Simulation summary

crystal	theory	K$_0$ [GPa]
double perovskite La$_2$CoPtO$_6$	r²SCAN+U	168